With r2SCAN+rVV10 with HSE06 band edges, we obtain for a tetragonal bismuth oxyiodide (001)/orthorhombic silver selenate (011) heterostructure a valence band discontinuity ΔEv (positive if higher in the film) of -0.82 eV.